Computed values

Crystal  Symmetry  Theory  Remark  Bulk elastic modulus [GPa]
SrPb2Se3  Immm  PET-MAD-S 1.6 (machine-learned potential)  -  49
RbInBr2  C2/c  MACE-MPA-0 (machine-learned potential)  doubtful: it relaxed to a cell whose proportions differ from the given one's by over 8%  10
Zr2TiRuN4  P2_1/m  SevenNet-0 (machine-learned potential)  -  192
CePd2Al3In5  Cm  PET-OMat-S (machine-learned potential)  -  68
Hf4AuGaN2  P-6m2  MACE-MPA-0 (machine-learned potential)  -  146
V10Mo  C2/m  DFT (PBEsol)  -  204
SrPd4Bi2  I4/mcm  PET-OMat-S (machine-learned potential)  -  80
NaSO2Br  P2_1/m  DFT (r2SCAN)  doubtful: it relaxed to a cell whose proportions differ from the given one's by over 8%  13